Simulation summary

Calculations on MoCo2 (#227) with MACE-MPA-0 (machine-learned potential) yield a bulk modulus K of 196 GPa.

Calculations on purple plague (AuAl2) (Fm-3m) with CHGNet 0.3.0 (machine-learned potential) yield a bulk modulus K of 106 GPa.